## CdI2-type SnSe2, Cl on the Se site, substitution level 1/18
PBE+D3(BJ) results
remark: doubtful
substitution energy: -0.96 eV

## perovskite KMgF3 (No. 221), Sb on the Mg site, substitution level 1/8
GGA-PBEsol results
substitution energy: 8.80 eV

## Fe2As (P4/nmm), Ni substituting for Fe (12-fold site), 1 in 16
GGA-PBEsol results
substitution energy: -0.18 eV

## CoNi2S4 (Fddd), Al substituting for Co, 1 in 4
r2SCAN meta-GGA results
substitution energy: -0.92 eV

## TiSi3C4 (No. 156), P on the C site (site 4 of 4), substitution level 1/16
PET-OMat-S (machine-learned potential) results
substitution energy: 0.06 eV

## ScOs2 (P63/mmc), Ti substituting for Sc, 1 in 12
WC results
remark: doubtful: it includes the strain energy of another functional's geometry
substitution energy: 0.70 eV

## Cu2Cd3Sn3O8 (No. 5), Al on the Sn site (site 2 of 2), substitution level 1/6
GGA-PBEsol results
substitution energy: -2.20 eV

## Mo2SeTe3 (No. 156), Sb on the Te site (site 3 of 3), substitution level 1/12
PET-OMat-S (machine-learned potential) results
remark: doubtful: it includes the strain energy of another functional's geometry
substitution energy: 0.91 eV